Simulation summary

hybrid DFT (HSE06) predicts that CaIrGa6 (P4/mmm) has a computed bandgap energy of 0.0 eV.
DD-r2SCANH predicts that Ca3SeO6 (R-3, rhombohedral) has a computed minimum direct energy gap of 6.571 eV.
DFT (r2SCAN) gives Cs2PbHgCl6 (Fm-3m, cubic) (-3.6% uniaxial strain along [111], other dimensions held) (remark: doubtful) an effective mass of electrons of 0.28 mₑ.
mBEEF gives KNa4Br5 (Immm) an average volume per atom of 28 Å³/atom.